Crystal  System  Functional  Remark  ⟨d⟩ of the stretching bonds [Å]
α-cristobalite SiO2(101) with 4.9 single silanols per nm²  band of the Hf-N stretch of N bonded to two C, Hf and Zn (mixed with the skeletal bend at N bonded to two C, Hf and Zn; skeletal bend at Zn bonded to N and three O; one mode per cell) at the reacting site after the step Zn-O-H* + Hf(NMe2)4 → Zn-O-Hf(NMe2)3* + HNMe2 (earlier: ZnMe2 binds at O-H and loses Me as CH4, then H2O replaces the grafted group's Me with OH, releasing CH4), 1.6 nm² cell  DFT (PBEsol)  the product may have lower forms  2.169